First-principles data

At the HSE level, Rb3KSe2 (P-4m2, tetragonal) (in the Rb3KS2 lattice) shows a calculated minimum direct band gap of 2.975 eV.